formula & space group & system & functional & remark & result \\
\hline
a-Si3N4 with 4.3 NH2/nm² and 4.3 NH/nm² & - & reaction Ru(dmbd)(CO)3 → Ru(dmbd)(CO)2* + CO (Ru(dmbd)(CO)3 = tricarbonyl(2,3-dimethylbutadiene)ruthenium) at a full inhibitor layer of acetic acid (bound by AcOH + NH2* → C2H3O2* + NH3; 4.3 per nm²), less one molecule per cell,, A = 1.16 nm² per cell & ωB97M-V//r2SCAN+rVV10 & not checked against measurements; its edge-sharing tetrahedra may be unusually reactive; one patch of a glass that a learned potential made; the slab has a lower form & reaction energy from the separated reactants to the adsorbed products 0.07 eV \\
Cu2O(100) surface bearing 5.6 bridging OH groups per nm², representing the native oxide of copper & - & reaction Ru(C6H6)(chd) → Ru(C6H6)* + chd (Ru(C6H6)(chd) = (benzene)(1,3-cyclohexadiene)ruthenium), 1.43 nm² surface unit cell, gas-phase pressure of 10 Pa & transition-state theory on r2SCAN+rVV10 & this method missed its lab check on sticking probabilities; a lower path may exist; from a constrained structure, not a true saddle; with estimated vibrations & log10 of the frequency factor for reaction of the adsorbed molecule in s⁻¹ at 250 °C 11.6; common logarithm of the forward reaction rate coefficient (per second, from the adsorbed state) at 250 °C -15.0 \\
adsorbed C2H5 on the (0001) surface of ruthenium & - & in-plane cell area 1.02 nm² & rev-vdW-DF2 & - & work function of the adsorbate-covered surface at 1.0 per nm² 4.77 eV; mean Bader partial charge summed over each adsorbate, at 1.0 adsorbates per square nanometer -0.26 e; work function of the adsorbate-covered surface at 2.9 per nm² 4.01 eV; mean Bader partial charge summed over each adsorbate, at 2.9 adsorbates per square nanometer -0.30 e; work function of the adsorbate-covered surface at 3.9 per nm² 3.75 eV; mean Bader partial charge summed over each adsorbate, at 3.9 adsorbates per square nanometer -0.31 e \\
Si substituting for Hf at a (011)-oriented head-to-tail 90° domain wall in ferroelectric orthorhombic HfO2 (Pca21) & - & (a,c,b) twin with b↔c, q = 0 defect at (0.5, 0.5, 0) in nonpolar parent cell coordinates, DW area 74 Å² per defect & HSE06 on r2SCAN+rVV10 geometries & not checked against measurements; the wall slides freely from some places & E_b to the domain wall (positive if attractive) 1.000 eV \\
magnesium-doped wurtzite ZnO (58.3% of cation sites) & - & unstressed, disorder represented by a single Mg28Zn20O48 quasirandom cell & r2SCAN+rVV10 & not checked against measurements & longitudinal wave velocity along the c axis at constant electric displacement 7.21 km/s \\
the aqueous cleavage of the Sn-O bond of Sn(OH)3-OSn(OH)3 (a cluster model of SnO2) by H2PO4⁻ & - & 3 further explicit waters, etchant at 1 mol/L, a path on which the metal first binds the new group & r2SCAN-D4/SMD//B3LYP-D4 & this method missed its lab check; the metal has fewer neighbors than in many solids, so may react far more easily than its film; the metal may hold too few waters; ωB97M-V's barriers on metals are below measured ones; forms with a further bridge, which can be much lower, were left out & ΔG‡ at 25 °C (maximum rise in G from the reactants or any prior minimum) 39.6 kJ mol⁻¹; log10 of the pseudo-first-order Eyring rate constant per bond in s⁻¹ at 25 °C and 1 mol/L etchant 5.9 \\
aqueous cleavage of the Si-N bond of Si(OH)2-NH in the ring Si(OH)2NH(SiH2NH)3 (a cluster model of silicon nitride) by water & - & associative pathway in pure water, 3 extra explicit H2O & ωB97M-V/SMD//B3LYP-D4 & this method missed its lab check & ΔE_el(separated reactants → product complex) -67.4 kJ mol⁻¹ \\
InGaZnO4 in the amorphous state & - & Ga atom (bonded to 5 O; 3.01 Å from the defect) at an O vacancy holding one H (charge -1; as H on metal; the missing O was bonded to 1 In and 2 Ga; nearest metals Ga at 1.5 Å, Zn at 1.6 Å, Zn at 2.3 Å, Ga at 2.5 Å and Ga at 3.0 Å) & HSE06 on r2SCAN geometries & such values missed their lab check; a learned potential made the glass; metals trap two of the electrons, and in HSE06 such forms are almost never as stable as charge +1 & ⁷¹Ga QCC (C_Q) 14.4 MHz \\
amorphous mixed oxide of indium, gallium and zinc in the atomic proportions 4:2:3 & - & Zn atom (bonded to 4 O; 3.95 Å from the defect) at an O vacancy holding two H (charge 0; as two H on metals; the missing O was bonded to 2 In and 2 Ga; nearest metals Ga at 1.7 Å, Ga at 2.2 Å, In at 2.4 Å, In at 2.4 Å and Zn at 3.6 Å) & LAK on r2SCAN geometries & such values missed their lab check; a learned potential made the glass & nuclear quadrupole coupling constant C_Q of ⁶⁷Zn 26.3 MHz \\
B2 LuZn & Pm-3m & r2SCAN structure & LAK & - & average Fermi velocity 6.57 ×10⁵ m/s \\
RhTi2 & I4/mmm, tetragonal & - & r2SCAN + SOC + Boltzmann transport & the same calculation in r2SCAN missed its lab check & ρ_ph along the a axis at 673 K 20.8 micro-ohm cm; electrical resistivity due to phonon scattering at 673 K, current along c 40.9 micro-ohm cm; orientationally averaged phonon-limited resistivity at 673 K 24.9 micro-ohm cm \\
gaseous TiCl3(NMe2) & - & name: trichloro(dimethylamido)titanium & ωB97M-V//ωB97X-D3(BJ) & - & contribution of titanium 3d atomic orbitals to the molecular orbital holding the excess electron in the relaxed anion 79 %; contribution of chlorine 3p atomic orbitals to the molecular orbital holding the excess electron in the relaxed anion 12 %; residual weight of the relaxed anion's extra-electron orbital after projecting out the occupied free-atom shells 8 %; root-mean-square radius of the excess electron's orbital at the optimized anion geometry 1.3 Å \\
gas-phase reaction CdCl2 → CdCl + Cl & - & - & a collision-limit estimate on r2SCAN-D4//PBE0-D3(BJ) & not checked against measurements & log10(k∞,max/s⁻¹) at 200 °C -24.6; log10(k∞,max/s⁻¹) at 300 °C -17.3; log10(k∞,max/s⁻¹) at 400 °C -12.2 \\
gaseous VO(OH) & - & name: hydroxooxovanadium & ωB97M-V without VV10//ωB97X-D3(BJ) & - & dipole moment μ 2.83 D \\
H/Rh(100) (fcc) with one H adatom per cell & - & in-plane cell area 116 Å² & LAK + Boltzmann transport & the same calculation in r2SCAN missed its lab check & diffusivity of surface scattering, 1 - p (0 if perfectly specular) 0.478; excess resistivity × film thickness per surface, thick-film limit 3.15 μΩ cm nm; defect cross-section for diffuse scattering 4.4 Å²; increase in ρt over the clean surface, normalized to 1 defect per nm² 0.29 μΩ cm nm \\
gas-phase DI channel e⁻ + NCl2 → 2e⁻ + NCl⁺ + Cl & - & - & CCSD(T)//ωB97X-D3(BJ) & not checked against measurements & thermochemical threshold at 0 K 12.65 eV \\
gas-phase reaction GeCl3I → GeCl3 + I & - & - & CCSD(T)//PBE0-D3(BJ) & - & ΔH_diss(298 K) of the bond 250.4 kJ mol⁻¹ \\
AlNi & Pm-3m, cubic & [1-10] step on the (110) surface, one-layer step without reconstruction, taken from a (4 4 -1) vicinal with 11.4 Å terraces, most stable PBEsol edge at the centre of the chemical potential window, lowest coordination at Al (CN 7), 0.5 more Al per period along the step than bulk and terraces account for & GGA-PBEsol & such dipoles came out smaller than the few measured ones & step dipole moment per repeat unit (positive when it reduces the work function) 0.223 D \\
Al3Ni5 & Cmmm, orthorhombic & stoichiometric composition, lattice parameter a smaller than b & r2SCAN + transition-state theory with r2SCAN vibrations & this method missed its lab check on diffusion in compounds; a lower path may exist & Arrhenius activation energy of the b-axis net-transport diffusion coefficient (not the tracer one) of Al at 300 °C 3.69 eV; log10 of the mass-transport (non-tracer) diffusion coefficient of Al along the b axis in cm²/s at 100 °C -49.7; log10 of the mass-transport (non-tracer) diffusion coefficient of Al along the b axis in cm²/s at 300 °C -32.3; log10 of the mass-transport (non-tracer) diffusion coefficient of Al along the b axis in cm²/s at 400 °C -27.5; pre-exponential factor of the net-transport (non-tracer) diffusion coefficient of Al along the b axis 1 cm²/s; activation volume for net-transport (non-tracer) diffusion of Al along the b axis 0.82 atomic volumes \\
the gas-phase dissociation CFI⁺ → CI⁺ + F & - & - & ωB97M-V//ωB97X-D3(BJ) & not checked against measurements & 0 K dissociation energy 4.26 eV \\
vacuum-separated ZrO2 (101) slab containing 8 cation planes and constructed from the non-centrosymmetric orthorhombic structure (space group Pca2_1) & - & polar axis along c, 3 HCl adsorbed on each surface per 37 Å² cell & r2SCAN+rVV10 & not checked against measurements; it may have no barrier to the lower form; sensitive to the arrangement of H; only metastable; the k-mesh can miss a band edge & bulk-based EA of the positively polarized surface 4.24 eV; EA (bulk band edge, negative polar face) 4.61 eV \\
Al3Ti & I4/mmm & free-standing 1.93 nm thick (001) film, D022 structure, 9 atomic layers, both faces Al-terminated, 300 K, current along [010] & PBEsol on rescaled r2SCAN geometries & not checked against measurements & G_ball/W 8.29 G₀/nm; ballistic conductance per unit cross-sectional area 0.334 ×10¹⁵ S/m²; ballistic conductance per area normalized to the bulk value 0.608; conductivity ratio σ/σ_bulk assuming equal, constant relaxation times 0.491 \\
nitrogen vacancy located in the (10-10) 180° domain wall of wurtzite-structure AlN & - & IDB* (zigzag) domain wall, total defect charge q = +3, one per 185 Å² of wall area, no bowing or kinks during wall motion & r2SCAN+rVV10 & not checked against measurements & pristine-wall migration barrier for the same area of wall 6.034 eV \\
fcc Au & - & nearest-neighbor Al_Au–Va_Au pair, at the energy minimum of the migration path & GGA-PBEsol & a rival form or path lies close; this method missed its lab check & trace of the relaxation volume tensor -9.6 Å³ \\